DFT results

Within DFT-r2SCAN, Rh solute at the Σ9(114)[11̄0] STGB in bcc Mo (substituting for Mo 1.5 Å from the boundary plane, one solute atom per 0.84 nm²) (remark: this method missed its lab check) is found to have a segregation energy from a substitutional site in bulk Mo (negative if bound) of -0.90 eV.